Simulation summary

Cd₂Si₂As₃N in C2, #5; PBEsol; formation energy from the elements -0.1 eV atom⁻¹
MgYScPt₂ in I-4m2, #119, +0.5% biaxial strain in the (001) plane; TM; density of states N(E) averaged over approximately EF ± 0.2 eV 0.713 states/eV per atom; E_strain 0.355 meV atom⁻¹; mean in-plane stress (negative in compression) 0.599 GPa
AlGa₃O₄F₄ in P-6m2, #187; r²SCAN; volume per atom 11 Å³ per atom
sodium diselenide in P6₃/mmc, #194; LAK; volume per atom 25 Å³ per atom
ZrAuSn2 in P4/mmm, on the lattice of ZrAuGe2; PBEsol; calculated electronic band gap 0.0 eV
InScGe₂O₇ in C2, #5; r²SCAN50; calculated Eg (direct) 8.277 eV
antifluorite dimagnesium carbide, +1.5% biaxial strain in the (001) plane; BLYP; lowest ω_opt(Γ) (< 0 if imaginary) 338.6 cm-1
MgTiAuLi in F-43m, #216; LDA; direction-averaged hole mass mh (harmonic mean) 1.686 mₑ